[transition-state theory on r2SCAN+rVV10] OH-terminated α-cristobalite SiO2(101) with 4.9 OH nm⁻² as single silanols, reaction Ta-O-H* + LaCp3 → Ta-O-La(C5H5)2* + CpH (next cycle's ligand exchange; following O-H* + TaCl5 → O-TaCl4* + HCl and then O-TaCl4* + H2O → O-TaCl3(OH)* + HCl and then O-TaCl3(OH)* + H2O → O-TaCl2(OH)2* + HCl and then O-TaCl2(OH)2* + H2O → O-TaCl(OH)3* + HCl and then O-TaCl(OH)3* + H2O → O-Ta(OH)4* + HCl; the grafted Ta is bonded to one O and one OH of the surface), computational cell spanning 1.63 nm^2 (remark: this method missed its lab check on barriers; the products lie above the transition state): log_10 k(100 °C) for barrier crossing by the adsorbed reactant (k in s⁻¹) = 9.4, log_10 k(200 °C) for barrier crossing by the adsorbed reactant (k in s⁻¹) = 10.0, log_10 k(300 °C) for barrier crossing by the adsorbed reactant (k in s⁻¹) = 10.3, log_10 k(400 °C) for barrier crossing by the adsorbed reactant (k in s⁻¹) = 10.6
[transition-state theory on r2SCAN+rVV10] H-saturated Si(001)-(2×1) surface, reaction Ga(CH3)3(g) + H* → Ga(CH3)2* + CH4(g) (exchange with a surface group; the two bonds swap partners) at a surface Ge atom next to Si, computational cell spanning 2.36 nm^2 (remark: not checked against measurements): log_10 k(800 °C) for barrier crossing by the adsorbed reactant (k in s⁻¹) = 8.2, log_10 k(1000 °C) for barrier crossing by the adsorbed reactant (k in s⁻¹) = 8.8
[transition-state theory on HSE06-D3(BJ)//r2SCAN+rVV10] Si(100)-2×1 slab with the dangling bond of every dimer atom saturated by one H, reaction Si-H* + SiH2(NEt2)2 → Si-NEt2* + SiH3(NEt2) (ligand's swap with surface hydrogen), computational cell spanning 1.18 nm^2 (remark: not checked against measurements; a higher saddle may lie on the way; a lower path may exist; crowded by its periodic images): log_10 k(100 °C) for barrier crossing by the adsorbed reactant (k in s⁻¹) = -3.8, log_10 k(200 °C) for barrier crossing by the adsorbed reactant (k in s⁻¹) = -0.4, log_10 k(300 °C) for barrier crossing by the adsorbed reactant (k in s⁻¹) = 1.7, log_10 k(400 °C) for barrier crossing by the adsorbed reactant (k in s⁻¹) = 3.2
[transition-state theory on r2SCAN+rVV10] β-Si3N4(0001) terminated with 6.0 NH2 and 6.0 NH groups per nm², reaction N-H* + N-Zr(NMe2)3* → (N)2Zr(NMe2)2* + HNMe2 (later ligand exchange; following N-H* + Zr(NMe2)4 → N-Zr(NMe2)3* + HNMe2; the grafted Zr is bonded to one NH and one NH2 of the surface), computational cell spanning 1.50 nm^2 (remark: this method missed its lab check on barriers; may be largely strain): decadic logarithm of the unimolecular rate constant in s⁻¹ for barrier crossing at 100 °C = 5.7, decadic logarithm of the unimolecular rate constant in s⁻¹ for barrier crossing at 200 °C = 7.3, decadic logarithm of the unimolecular rate constant in s⁻¹ for barrier crossing at 300 °C = 8.3, decadic logarithm of the unimolecular rate constant in s⁻¹ for barrier crossing at 400 °C = 9.0